- single Hf atom adsorbed on a suspended 2H-MoS2 monolayer: HSE06 hybrid DFT (remark: the same atoms are lower as another defect; such sites, shapes and spins missed their lab check) nearest-neighbor Hf–S distance in charge state -1 2.35 Å, Hf height above the top atomic layer in charge state -1 0.39 Å, Hf Bader charge, charge state -1 1.67 e
- 2H-tungsten disulfide, Hf-on-W substitution: DD-RSH-CAM shortest Hf–S bond length, q = 0 2.47 Å, distance of the Hf atom from the lattice site, charge 0 0.01 Å, shortest Hf–S bond length, q = -1 2.47 Å, distance of the Hf atom from the lattice site, charge -1 0.01 Å, shortest Hf–S bond length, q = -2 2.48 Å, distance of the Hf atom from the lattice site, charge -2 0.01 Å